Computed values

first transition state in the aqueous cleavage of the Si-C bond of SiF3-CH3 (a cluster model of a low-k organosilicate) by water, 6 further explicit waters, in pure water, associative path; at this point: Si-O forms by B3LYP-D4/C-PCM -> Si–C(leaving group) distance 1.823 angstrom, imaginary frequency magnitude 64 1/cm, d(Si–O) of the forming bond 2.910 angstrom, angle between the forming bond and the leaving-group bond 79 deg
transition state of the gas-phase insertion Si(CH3)3(N(CH3)2) + GeH2 → CH3GeH2Si(CH3)2N(CH3)CH3, singlet reaction channel by ωB97X-D3(BJ) -> Si···C separation in the bond undergoing cleavage 2.24 angstrom, Mayer bond order of the breaking Si–C bond 0.54, bond-forming Si···Ge distance 2.47 angstrom, Si–Ge Mayer bond order (forming bond) 0.65, bond-forming Ge···C distance 2.24 angstrom, Ge–C Mayer bond order (forming bond) 0.60
transition state of the gas-phase reaction CoCp(CO)2 + SiH(OSiH3)3 → CoH(CO)2 + Si(OSiH3)3(cyclo[CHCHCHCHCH]), singlet path; second reactant: a molecular model of a hydride; surface modeled: silica by ωB97X-D3(BJ) (remark: spin-contaminated) -> bond-forming Si···C distance 1.99 angstrom, Si–C Mayer bond order (forming bond) 0.78
gas-phase reaction MoOCl4 + Si(CH3)(OSiH3)3 → Mo(OSi(OSiH3)3)(CH3)Cl4, second reactant: a molecular model of a methyl; surface modeled: a low-k organosilicate by ωB97X-D3(BJ) (remark: the new group bends back onto the metal, which a surface may not allow) -> product Si-C distance for the bond that was broken 3.61 angstrom, BO_Mayer(Si–C) of the broken bond in the product 0.00, new Mo–C bond length in the product 2.12 angstrom, MBO(Mo–C) for the new bond in the product 1.08, new Si–O bond length in the product 1.68 angstrom, MBO(Si–O) for the new bond in the product 0.89
SiHCl₂CH₃ + HCl → SiHCl₃ + CH₄ protolysis transition state in the gas phase, singlet reaction channel by ωB97X-D3(BJ) -> Si···C separation in the bond undergoing cleavage 2.10 angstrom, Mayer bond order of the breaking Si–C bond 0.66, H···Cl separation in the bond undergoing cleavage 1.73 angstrom, Mayer bond order of the breaking H–Cl bond 0.32, bond-forming Si···Cl distance 2.48 angstrom, Si–Cl Mayer bond order (forming bond) 0.59
the transition state of the gas-phase ligand exchange SiH2ClCH3 + BH3 → SiH3Cl + BH2CH3, singlet path by ωB97X-D3(BJ) -> Si···C separation in the bond undergoing cleavage 2.26 angstrom, Mayer bond order of the breaking Si–C bond 0.40, B···H separation in the bond undergoing cleavage 1.26 angstrom, Mayer bond order of the breaking B–H bond 0.48, bond-forming Si···H distance 1.66 angstrom, Si–H Mayer bond order (forming bond) 0.45
the first intermediate in the aqueous cleavage of the Si-C bond of SiF3-CH2NH2 (a cluster model of a low-k film, as made or after a plasma) by water, 3 further explicit waters, in pure water, associative path; at this point: adduct by B3LYP-D4/C-PCM -> Si–C(leaving group) distance 1.895 angstrom, Si–O bond distance (new bond) 1.674 angstrom, angle of the new bond relative to the bond to the leaving group 124 deg
intermediate in the aqueous cleavage of the Si-C bond of SiF3-CH2SiH3 (a cluster model of SiC or SiCO) by F⁻ with NH4⁺, 3 further explicit waters, etchant at 1 mol/L, its parts already together, associative path; at this point: adduct by B3LYP-D4/C-PCM -> Si–C(leaving group) distance 1.899 angstrom, Si–O bond distance (new bond) 2.065 angstrom, angle of the new bond relative to the bond to the leaving group 179 deg